Calculated properties

Within r²SCAN+rVV10, substitutional Ge on the B site (Ge_B) in freestanding monolayer h-BN is found to have a most stable charge with Fermi level in mid gap of 0.00 e. N_S in free-standing monolayer 1T-PtS2 was studied in dielectric-dependent range-separated hybrid r²SCAN, where its most stable charge with Fermi level in mid gap equals 0.00 e, its highest stable charge equals 1 e and its lowest stable charge equals -1 e. N on S's site beside N on S's site in the same plane in free-standing monolayer 2H-MoS2 was studied in rev-vdW-DF2, where its most stable charge with Fermi level in mid gap equals 0.00 e. Within dielectric-dependent range-separated hybrid r²SCAN, S_int inside the layer in free-standing Janus WSSe monolayer (2H phase) (remark: a charge is only barely stable) is found to have a most stable charge with Fermi level in mid gap of 0.00 e, a highest stable charge of 1 e and a lowest stable charge of -1 e. Te_S point defect in suspended monolayer GaS was studied in HSE, where its most stable charge with Fermi level in mid gap equals 0.00 e and its only stable charge equals 0.00 e. substitutional I on the P site in freestanding single-layer black phosphorus was studied in HSE, where its most stable charge with Fermi level in mid gap equals 0.00 e and its only stable charge equals 0.00 e. C on Sb's site in free-standing monolayer antimonene (buckled honeycomb) was studied in dielectric-dependent range-separated hybrid r²SCAN, where its most stable charge with Fermi level in mid gap equals 0.00 e, its highest stable charge equals 1 e and its lowest stable charge equals -1 e. Cl on Se's site beside Cl on Se's site in the same plane in free-standing monolayer 2H-WSe2 was studied in HSE, where its most stable charge with Fermi level in mid gap equals 1 e, its highest stable charge equals 2 e and its lowest stable charge equals -1 e.